Computed values

crystal & space group & method & formation energy [eV/atom] \\
\hline
Mo2CoB2 & Immm & MACE-MPA-0 (machine-learned potential) & -0.51 \\
Cs2SrMnI4Br2 & I4/mmm & MACE-MPA-0 (machine-learned potential) & -1.55 \\